Q: What does transition-state theory on r2SCAN+rVV10 (no better than guessing on published processes) give for the initial uptake of SiH3(NSi2H6) with no inhibitor on Si(100)-(2×1), with one H on each dimer atom versus amorphous Si3N4 with 4.3 NH2 and 4.3 NH per nm² (precursor at 10 Pa) (remark: this method missed its lab check on sticking probabilities; first steps on ideal surfaces, not a film's selectivity; one patch of a glass that a learned potential made; the slab has a lower form; this approach missed its lab check on selectivity; uptake on Si3N4 may be too low)?
A: The uptake-rate ratio of hydrogen-passivated silicon to Si₃N₄ at 150 °C (log10 scale) is -12.7, the uptake-rate ratio of hydrogen-passivated silicon to Si₃N₄ at 250 °C (log10 scale) is -10.2 and the uptake-rate ratio of hydrogen-passivated silicon to Si₃N₄ at 350 °C (log10 scale) is -8.5.